First-principles data

We ran revTPSS on 1T-PdSe₂ (-1.2% uniaxial strain along [0001]) and found that its N(E) within ~0.2 eV of EF is 0.396 states/eV per atom, its average Fermi velocity is 5.530 10⁵ m/s, its E_strained − E_unstrained is 0.422 meV per atom and its uniaxial stress (+ tensile, − compressive) is -0.493 GPa.
We ran PBEsol on SnPt₈ [I4/mmm] (-1.6% biaxial strain in the (110) plane) and found that its N(E) within ~0.2 eV of EF is 0.985 states/eV per atom, its E_strained − E_unstrained is 6.486 meV per atom and its average in-plane normal stress (+ tensile, − compressive) is -4.096 GPa.
We ran r²SCAN+SOC on ordered Sr₀.₅Ca₁.₅Ge₃ [Pm] and found that its cell volume per atom is 28.5 Å^3/atom.
We ran SevenNet-l3i5 (machine-learned potential) on AgPt₆Sc [P4/mmm] and found that its ΔEf is -0.54 eV atom⁻¹.